Calculated properties

the gas-phase protolysis Ru(dmpd)2 + HCl → Ru(dmpd)Cl + Hdmpd (Hdmpd: 2,4-dimethyl-1,3-pentadiene, dmpd: 2,4-dimethylpentadienyl) was studied in transition-state theory with Eckart tunneling on r2SCAN-D4//ωB97X-D3(BJ) (remark: the same calculation in ωB97M-V missed its lab check on rates), where its log10(k∞/cm³ molecule⁻¹ s⁻¹) at 100 °C equals -18.4, its log10(k∞/cm³ molecule⁻¹ s⁻¹) at 200 °C equals -17.3, its log10(k∞/cm³ molecule⁻¹ s⁻¹) at 300 °C equals -16.5 and its log10(k∞/cm³ molecule⁻¹ s⁻¹) at 400 °C equals -16.0. the gas-phase dissociation MgH(NHMe)⁺ → MgH⁺ + NHMe was studied in ωB97M-V//ωB97X-D3(BJ) (remark: not checked against measurements), where its 0 K dissociation energy equals 2.37 eV. Within r2SCAN+rVV10, the reaction Cl* + H* → HCl(g) (recombinative desorption) at the two atoms of one dimer (Si-Cl and Si-H) on otherwise H-covered Si(001)-2×1, with one As atom just under the site (2.36 nm² cell) (remark: this method missed its lab check on barriers; its electronic state is in doubt) is found to have a ΔE‡_overall, largest rise from any state to a subsequent one, desorption step included of 2.17 eV. An O atom (bonded to 1 In and 2 Ga at 1.82 to 2.26 Å) in InGaZnO₄ (amorphous, low density, 4.75 g/cm³) (no defects, quench #6) was studied in HSE06 on r2SCAN geometries (remark: such values missed their lab check; a learned potential made the glass), where its ¹⁷O quadrupole coupling constant (C_Q) equals 5.73 MHz. Within LC-ωPBE-D3(BJ)/SMD//B3LYP-D4 with no outer waters, the aqueous equilibrium [MoO2(OH)2(H2O)] + C2H5NO2 ⇌ [MoO2(C2H4NO2)(OH)(H2O)] + H2O (ligand, in any protonation state: glycinate) (remark: not checked against measurements, and ωB97M-V/SMD's mean absolute error on binding constants is 8.1 log units) is found to have a log Keq at 25 °C of 3.9. Ethanol adsorbed on amorphous SiO₂ surface with an OH density of 4.1 nm⁻² (1.45 nm² supercell) was studied in transition-state theory on ωB97M-V//r2SCAN+rVV10 (remark: not checked against measurements; one patch of a glass that a learned potential made; the slab has a lower form), where its Arrhenius E_des for intact molecular desorption at 250 °C equals 0.86 eV, its log10 of the molecular desorption rate constant in s⁻¹ at 150 °C equals 6.7, its log10 of the molecular desorption rate constant in s⁻¹ at 250 °C equals 8.7, its log10 of the molecular desorption rate constant in s⁻¹ at 350 °C equals 10.0 and its log10 of the molecular desorption rate constant in s⁻¹ at 450 °C equals 10.9. Within PBE0-D3(BJ)/SMD//B3LYP-D4, the aqueous cleavage of the Ge-Ge bond of GeHF2-GeH3 (a cluster model of germanium) by HF2⁻ (3 further explicit waters, etchant at 1 mol/L, associative path) (remark: this method missed its lab check; the change with temperature is unreliable; B3LYP-D4 and ωB97M-V disagree, so the saddle may be misplaced; ωB97M-V's barriers for Ge and SiGe are far above those from measured etch rates) is found to have a base-10 logarithm of the per-bond Eyring rate in s⁻¹ at 80 °C and an etchant concentration of 1 mol L⁻¹ of -9.1. Within transition-state theory on r2SCAN+rVV10, the reaction Hf-O + NH3 → Hf-NH2 + H-O of one molecule with one Hf-O bond in amorphous HfO₂ network (attack at the Hf of one HfO6 unit, on a typical 2.2 Å bond whose leaving O is shared by 4 Hf at 99°, 102° and 105° to it) (remark: not checked against measurements; a learned potential made the glass; other bonds change too; the search is unsure in glasses with a metal; the attacked bond doesn't fully break; no tunnelling or back reaction) is found to have a log10 per-bond rate (s⁻¹, equilibrated with 1 bar of gas, 400 °C) of -14.2 and a log10 per-bond rate (s⁻¹, equilibrated with 1 bar of gas, 900 °C) of -6.0. Within B2GP-PLYP-D3(BJ)//ωB97X-D3(BJ), gaseous MoH5⁻ (triplet, anion of: molybdenum pentahydride) (remark: the singlet is spin-contaminated, so the true gap is probably about twice this) is found to have a singlet–triplet electronic energy gap (ES − ET) of 0.30 eV. The band of the O-H stretch of hydrogen-bonded OH bonded to two Al (one mode per cell) at the reacting site before the step O-H* + O-HfCl3* → (O)2HfCl2* + HCl (earlier: HfCl4 binds at O-H and loses Cl as HCl) on hydroxylated α-Al2O3(0001), with 15.3 bridging OH per nm² (1.4 nm² cell) was studied in r2SCAN+rVV10 (remark: such values missed their lab check in r2SCAN+rVV10; rough for a hydrogen-bonded group), where its anharmonic wavenumber ν̃_anh (Morse approximation) equals 3402 1/cm. wurtzite ZnS with Ca on 16.7% of the cation sites (stress-free, one quasi-random Zn40Ca8S48 cell, single domain) was studied in r2SCAN+rVV10 (remark: functionals disagree widely), where its frozen-ion piezoelectric stress coefficient e33 equals -0.61 C m⁻² and its ionic contribution to the piezoelectric coefficient e33 equals 1.46 C m⁻². Pd₅CdSe in P4/mmm, No. 123 (at the r2SCAN equilibrium geometry) was studied in r2SCAN+SOC + Boltzmann transport with a constant mean free path (remark: the same calculation in r2SCAN missed its lab check; a component's sign depends on the scattering that is assumed), where its ordinary low-field Hall coefficient RH for B ∥ a at 295 K (negative for electrons) equals 4.26 ×10⁻¹⁰ m³/C, its ordinary Hall resistivity per unit field ρH/B at 295 K for weak B along c (negative for electron-like conduction) equals -6.30 ×10⁻¹⁰ m³/C and its ordinary ⟨RH⟩ (295 K, B → 0, orientation average) equals 0.740 ×10⁻¹⁰ m³/C.